With a mean-field microkinetic model on r²SCAN+rVV10//rev-vdW-DF2 (worse than guessing on published processes), we obtain for thermal ALD of Ti5Si3 on Si/Ti-terminated Ti5Si3(0001) from TiF4, then SiH2Cl2 (doses: 10 Pa for 2 s then 100 Pa for 10 s, with 5 s purges) (remark: this model missed its lab check; some by-products' volatility is assumed; no growth of Ti5Si3; that may be false, as this functional puts deposition too far uphill) a net Si deposition per ALD cycle at 200 °C of 0.00 atoms/nm², a net Ti deposition per ALD cycle at 200 °C of 0.00 atoms/nm², a net Si deposition per ALD cycle at 300 °C of 0.00 atoms/nm² and a net Ti deposition per ALD cycle at 300 °C of 0.00 atoms/nm².